{"compound": "C diffusion along the Σ7 (321)[-111] symmetric tilt grain boundary in bcc Mo", "method": "r2SCAN meta-GGA", "remark": "this method missed its lab check", "segregation energy from its most stable site in bulk Mo (negative if bound) [eV]": -1.84}
{"compound": "C diffusion along the coincidence interface of Mo(110) with N-terminated wurtzite AlN(000-1)", "system": "6:5 coincidence cell, rotation angle 19.5°, AlN strained by 1.4% and -0.6%", "method": "r2SCAN meta-GGA", "remark": "this method missed its lab check; an idealized interface; some host atoms leave their sites in the lowest form", "segregation energy from its most stable site in bulk Mo (negative if bound) [eV]": -1.25}